Computed values

Formula	Space group	Case	Method	Remark	Result
Rb3NiO2	P4_2/mnm	Rh_Ni center, 1/4 substitution	DFT (PBEsol)	doubtful: two programs disagree under PBEsol	energy of substitution 0.7 eV
ZrPtGa2	Pnma	(001) surface, 9.8 Å film	r2SCAN meta-GGA	-	work function 4.0 eV
(100)-oriented Zr2N2O surface	I4/mmm	10.0 Å slab	vdW-DF2	-	electron affinity 2.9 eV
(11-20)-oriented VMoN2 surface	P-6m2	4.2 Å slab	r2SCAN meta-GGA	-	D(E) averaged from about 0.2 eV below to about 0.2 eV above EF 0.705 states/eV per atom